First-principles data

Crystal & Symmetry & Case & Method & Remark & Result \\
\hline
F–Si bond cleavage in adsorbed SiF on Mo(110), leaving F* and Si* & - & - & harmonic transition-state theory on RPBE//rev-vdW-DF2 & - & log10 of the forward rate constant in s⁻¹ (200 °C) 0.2; log10 of the forward rate constant in s⁻¹ (300 °C) 2.4; log10 of the forward rate constant in s⁻¹ (400 °C) 3.9; log10 of the backward rate constant in s⁻¹ (300 °C, per site at unit coverages) 6.3 \\
Rh(C$_{2}$H$_{5}$)(CO)$_{2}$(a) → Rh(C$_{2}$H$_{4}$)(CO)$_{2}$(a) + H(a) on RhAl(110)-Al/Rh & - & - & harmonic transition-state theory on RPBE//rev-vdW-DF2 & the barrier may be too low, as DFT didn't follow the whole path & log10 of the forward rate constant in s⁻¹ (200 °C) 8.6; log10 of the forward rate constant in s⁻¹ (300 °C) 9.3; log10 of the forward rate constant in s⁻¹ (400 °C) 9.8; log10 of the backward rate constant in s⁻¹ (300 °C, per site at unit coverages) 4.7 \\
CH$_{3}$COOH + Sn(OH)$_{2}$(CH$_{3}$)(OSn(OH)$_{2}$(CH$_{3}$)) → Sn(OH)$_{2}$(CH$_{3}$)(OC(O)(CH$_{3}$)) + Sn(OH)$_{3}$(CH$_{3}$) (aqueous phase) & - & in pure water, 1 M undissociated molecules, continuum solvation only & ωB97M-V/SMD//B3LYP-D4 & checked against only a few measurements & Gibbs energy of reaction at 25 °C -17.0 kJ/mol; electronic energy of reaction 2.8 kJ/mol \\
gaseous MoH(O)(OH)Cl2 & - & - & ωB97X-D3(BJ) & - & dipole moment 2.37 D \\
SiHClBr⁺ + F + 2e⁻ channel in electron ionization of gaseous SiHFClBr & - & - & r2SCAN-D4//ωB97X-D3(BJ) & not checked against measurements & thermochemical threshold energy at 0 K 14.24 eV \\
ZB Al$_{0.67}$Sc$_{0.33}$N:Be (Be on 18.8% of cation sites, compensating V_N on 6.25% of N sites) & - & zero stress, one Al$_{23}$Sc$_{16}$Be$_{9}$N$_{45}$ special quasirandom structure (SQS) & HSE06 on r2SCAN+rVV10 geometries & not checked against measurements & highest filled level relative to the wurtzite phase's (aligned at the anions) -0.18 eV; lowest empty level relative to the wurtzite phase's (aligned at the anions) -0.37 eV \\
CaSi & Cmcm, orthorhombic & - & r2SCAN + defect scattering theory & not checked against measurements; this defect holds the excess only above a site fraction of about 2e-04 at 400 °C & residual resistivity per at.% of excess Si (dilute limit, with off-center Si on Ca's site as the compensating defect) 56.9 μΩ cm \\
the reaction Co(iPr-amd)2(g) + Al(CH3)3(g) → CoAl(s) + 2 CH3CN(g) + 13/2 C2H4(g) + 2 HCN(g) + 9/2 H2(g) & - & iPr-amd: N,N'-diisopropylacetamidinate & RPBE//rev-vdW-DF2 & this method missed its lab check, putting depositions too far uphill & electronic reaction energy 7.48 eV; reaction free energy with each gas at 1 bar (200 °C) -3.22 eV; reaction free energy with each gas at 1 bar (300 °C) -5.11 eV; reaction free energy with each gas at 1 bar (400 °C) -6.99 eV \\
amorphous SiO$_{2}$ surface with an OH density of 4.1 nm⁻² & - & full inhibitor layer of isopropanol (bound by iPrOH → C3H7O* + H*, opening a bond of the surface), in-plane cell area 1.45 nm², areal density of 1.4 molecules/nm² & optB88-vdW//r2SCAN+rVV10 & r2SCAN+rVV10 missed its lab check on layers' densities and losses; one more molecule would fit; one patch of a glass that a learned potential made; sensitive to the site; the layer with a gap isn't in its best packing; the slab has a lower form; this layer may not form & reaction energy of putting back the most weakly held molecule -2.15 eV \\
third transition state in the aqueous cleavage of the Ge-Ge bond of GeH(GeH3)(OH)-GeH3 (a cluster model of germanium) by OH⁻ & - & 3 further explicit waters, etchant at 1 mol/L, associative path; at this point: H transfer & B3LYP-D4/C-PCM & - & Ge-Ge distance (bond to the leaving group) 4.181 Å; magnitude of the imaginary frequency 1321 cm-1 \\
rutile TiO2 with 1 Y for Ti and 1 F for O in 16 formula units & - & lowest arrangement found, stress-free, space group Cm & r2SCAN+rVV10 & not checked against measurements; the rutile cell can't hold a distortion that may lower it & mean bond length of Ti 1.953 Å; shortest bond of Ti 1.811 Å; effective coordination number of Ti 5.8; largest displacement of Ti from its ideal site 0.21 Å; mean bond length of Y 2.176 Å; shortest bond of Y 2.138 Å \\
Me2S adsorbed on bare Cu(111) & - & molecular adsorbate, areal density 1.14 nm⁻² & vdW-DF2 & the same calculation in r2SCAN+rVV10 missed its lab check & adsorption energy (negative if bound) -0.60 eV \\
2-atom Mo cluster on bare C54-TiSi2(001) & - & energetically preferred flat adsorption geometry & r2SCAN+rVV10 & the thin slab distorts; the surface is metastable, as it has a lower form & shortest Mo-Mo distance within the cluster 2.40 Å; shortest distance to a surface Si atom 2.37 Å; net Bader charge on the cluster -0.64 e; net Hirshfeld spin moment on the cluster 1.8 μB; adhesion energy against the free cluster frozen in this shape (positive if bound) 6.58 eV \\
N/Ir(110) (fcc) with one N adatom per cell & - & surface unit cell of area 125 Å² & PBEsol + Boltzmann transport & the same calculation in r2SCAN missed its lab check & diffuseness 1 - p of electron scattering (share of drift momentum lost, 0 if specular) 0.579; added resistivity times thickness per surface of a thick film (averaged over current directions) 4.02 μΩ cm nm; added resistivity times thickness per surface of a thick film (current along [1-10]) 3.18 μΩ cm nm; added resistivity times thickness per surface of a thick film (current along [001]) 4.86 μΩ cm nm; diffuse-scattering cross-section per defect 11.3 Å²; rise in resistivity times thickness over the clean surface's, scaled to one defect per nm² 0.79 μΩ cm nm \\
hexagonal CdSe & - & La at the Cd position & DD-RSH-CAM & a further charge may be stable; this method missed its lab check & highest stable charge 1 e; lowest stable charge 0.00 e \\
the gas-phase ion-pair formation e⁻ + GaMe2Br → GaMeBr⁺ + CH3⁻ + e⁻ & - & - & B2GP-PLYP-D3(BJ)//ωB97X-D3(BJ) & not checked against measurements & thermochemical threshold energy at 0 K 9.99 eV \\